Measurements on RbClO4 (Pnma) find a formation enthalpy of -103.87 kcal/mol (298 K). Within r²SCAN+rVV10, RbClO4 (P6222) is found to have a heat of formation of -0.73 eV/atom.
Within r²SCAN+rVV10, Cs2LiSiSe (P-42m) is found to have an average volume per atom of 32.9 A^3/atom.
A (211)-oriented surface of MgAg6Al2 (Immm) was studied in DFT (r2SCAN), where its surface energy equals 1.03 J/m^2.
Within DFT-LDA, Sc2HfCO2 (P63/mmc) is found to have a bulk modulus K of 212 GPa.